Calculated properties

Task: estimate the r2SCAN result for CaAg2Al [Pnma].
Answer: ρλ along the worst axis 46.4 ×10⁻¹⁶ Ω m²

Task: estimate the r2SCAN result for ytterbium thioaluminate [Cccm, No. 66].
Answer: conduction-band effective mass 0.67 mₑ

Task: estimate the r2SCAN result for Al6 Mn6 Ti1 [Imm2, No. 44].
Answer: ρλ along the worst axis 50.1 ×10⁻¹⁶ Ω m²

Q: What does r2SCAN give for Ba2 Be1 O3 [Cmce, No. 64]?
A: The convex hull distance ΔE_hull is 52 meV atom⁻¹, the cohesion energy is 5.56 eV atom⁻¹ and the density ρ is 5.89 g/cc.